First-principles data

| Crystal | Space group | System | Functional | Result |
|---|---|---|---|---|
| SnGeSi4C4 | Cm | -1.2% biaxial strain in the (010) plane | DFT-r2SCAN | volume 12.9 Å³ per atom |
| tetragonal TaTl2KSe4 | I-42m | - | DFT-r2SCAN | lowest optical phonon at the zone centre (negative if imaginary) 28.43 cm⁻¹ |
| trigonal Ca2H3Br | P-3m1 | under uniaxial strain of +0.8% in the [0001] direction | PET-OMat-S (machine-learned potential) | energy relative to the unstrained cell 0.246 meV/atom; uniaxial stress, positive in tension 0.680 GPa |
| Cu2SiTe3 | Imm2 | at 2 GPa | DFT-r2SCAN | density of states within about 0.2 eV of the Fermi level 0.109 states/eV per atom; shear modulus (Hill average) 28.20 GPa; Young's modulus (Hill average) 74.34 GPa; Poisson's ratio (Hill average) 0.318; longitudinal speed of sound in a polycrystal 4.230 km/s; transverse speed of sound in a polycrystal 2.185 km/s |